cubic MnCo<sub>3</sub> (space group Pm-3m)
functional: PET-OMat-S (machine-learned potential)
longitudinal speed of sound in a polycrystal: 5.683 km/s
transverse speed of sound in a polycrystal: 3.929 km/s
elastic Debye temperature: 584.1 K